Calculated properties

Formula	Space group	Case	Functional	Result
hexagonal Co4Fe	P-6m2, no. 187	substitutional palladium on the cobalt site (site 1 of 5), 12.5% Pd	DFT (LDA)	DOS within ~0.4 eV of EF 1.420 states/eV per atom; spin polarization ratio near the Fermi energy -8.45 %; total magnetization of the cell 14.6 μB; maximum atom-resolved spin moment 2.257 μB
cubic BiSnIn	F-43m, no. 216	substitutional magnesium on the indium site, 1 in 8	DFT-r2SCAN	DOS within ~0.4 eV of EF 0.441 states/eV per atom
orthorhombic SnZr5Ge2	Fmmm, no. 69	substitutional aluminum on the tin site, 1 in 4	DFT-HSE06	DOS within ~0.4 eV of EF 0.729 states/eV per atom
monoclinic Mo5W5Nb2	C2/m, no. 12	-	MS2	DOS within ~0.4 eV of EF 0.454 states/eV per atom
hexagonal SnLaMg	P6_3/mmc, no. 194	-	HSE03	DOS within ~0.4 eV of EF 0.458 states/eV per atom
trigonal NbTa2C3	P-3m1, no. 164	-	optB88-vdW	DOS within ~0.4 eV of EF 0.322 states/eV per atom
monoclinic ZrHfSe2Te2	Cm, no. 8	-	rev-vdW-DF2	DOS within ~0.4 eV of EF 0.254 states/eV per atom
B1 InSe	-	substitutional ruthenium on the indium site, 1 in 16	DFT-PBEsol	DOS within ~0.4 eV of EF 0.386 states/eV per atom